Simulation summary

With r²SCAN, we obtain for a Ta atom occupying a Hf lattice site in a sheet of hafnium tin selenide (HfSn2Se6) (1-in-4 replacement) (remark: doubtful) a work function of 5.67 eV.
Calculations on indium aluminum phosphide (InAl5P6) in C222 with r²SCAN yield a lattice constant a of 5.543 Å, a lattice constant b of 16.60 Å and a lattice constant c of 5.542 Å.
With SevenNet-0 (machine-learned potential), we obtain for Cd substituting for Zn in BaPtZn in P63/mmc (1 in 12) a substitution energy of 0.24 eV.
With rev-vdW-DF2, we obtain for the (11-20) surface of calcium platinum phosphide (CaPtP) in P6_3/mmc (4.0 Å thick) a density of states within about 0.2 eV of the Fermi level of 0.787 states/eV per atom.
With r2SCAN+rVV10, we obtain for an Al atom occupying a Si lattice site in strontium copper silicide (SrCu3Si2) in P6_3/mmc (1-in-12 replacement) a density of states within about 0.4 eV of the Fermi level of 0.348 states/eV per atom.
Calculations on a neutral In monovacancy (next to 12 Cu, 3 In and 1 Mg) in intermetallic MgCu8In3 in P3m1 (relative to the pure elements, supercell of 36 atoms) with r2SCAN+SOC (remark: doubtful: it includes the strain energy of another functional's geometry) yield a formation energy of 1.29 eV.
Calculations on BaScTe3 in C2/m with GGA-PBEsol yield a shortest distance between two atoms of 2.768 Å.
Calculations on a neutral Cd monovacancy (site 2 of 4) in Cd2ZnSSe2 in Pm (supercell of 48 atoms) with r²SCAN (remark: doubtful: the moment doesn't fit the electron count, so bands are partly filled on this k-mesh) yield a net spin moment of the cell of 1.226 μB and a largest spin moment on one atom of 0.205 μB.